DFT results

Task: estimate the HSEsol result for LiCaBr3Cl2 in Pnma.
Answer: theoretical bandgap energy 2.89 eV

Task: estimate the DFT-HSE06 result for Pb2GeTeSe2 in P3m1.
Answer: theoretical bandgap energy 0.89 eV

Q: What does r2SCAN+rVV10 give for Cu7Ni2Te12 in Pm?
A: The theoretical bandgap energy is 0.00 eV.

Task: estimate the DFT-r2SCAN result for Be3B8O6N6 in Pmm2.
Answer: theoretical bandgap energy 4.26 eV

Task: estimate the DFT-r2SCAN result for Ni13O14 in R-3.
Answer: theoretical bandgap energy 0.00 eV

Task: estimate the DD-r2SCANH with spin-orbit coupling result for KNbS2 in P63/mmc.
Answer: theoretical bandgap energy 1.15 eV

Task: estimate the DFT-HSE06 result for NbSbO5 in Cc.
Answer: theoretical bandgap energy 4.15 eV

Task: estimate the DFT-HSE06 result for ZnAlAsS in R3m.
Answer: theoretical bandgap energy 2.27 eV

Q: What does DFT-HSE06 give for Na3Cu9Hf4Ti2O18 in C2221 (non-spin-polarized)?
A: The theoretical bandgap energy is 2.95 eV.

Task: estimate the DFT-HSE06 result for ZrTiRu3RhAlSi in R3m.
Answer: theoretical bandgap energy 0.51 eV

Q: What does DFT-HSE06 give for InGa2AlSb4 in I-42m?
A: The theoretical bandgap energy is 0.89 eV.

Task: estimate the HSEsol result for CsHgScSe3 in Cmcm.
Answer: theoretical bandgap energy 2.23 eV

Task: estimate the DFT-HSE06 result for Na12Sr2Ca(CN2)9 in P-3m1.
Answer: theoretical bandgap energy 4.25 eV

Task: estimate the DFT-r2SCAN result for Mg2RuIrO6 in R3.
Answer: theoretical bandgap energy 0.37 eV

Task: estimate the vdW-DF-cx result for YSiH in Cmcm.
Answer: theoretical bandgap energy 0.00 eV

Task: estimate the DFT-HSE06 result for Mg4HfN4 in P-3m1.
Answer: theoretical bandgap energy 0.00 eV

Task: estimate the HSEsol result for Mg2SeS in P-4m2.
Answer: theoretical bandgap energy 3.74 eV

Q: What does DD-r2SCANH with spin-orbit coupling give for SiAsS in P-1?
A: The theoretical bandgap energy is 2.24 eV.

Q: What does DFT-HSE06 give for Cu2NiV2O8 in P21/c?
A: The theoretical bandgap energy is 3.29 eV.

Q: What does DFT-HSE06 give for MgSn2O5 in Cmcm?
A: The theoretical bandgap energy is 3.67 eV.

Q: What does r2SCANh give for BiInO3 in Pna21?
A: The theoretical bandgap energy is 4.19 eV.

Task: estimate the revTPSS result for La2RuOs3 in R-3m.
Answer: theoretical bandgap energy 0.00 eV

Task: estimate the DFT-HSE06 result for SiB2S3 in R-3m.
Answer: theoretical bandgap energy 0.28 eV

Q: What does r2SCAN+rVV10 give for InSi2P in Pmn21?
A: The theoretical bandgap energy is 0.97 eV.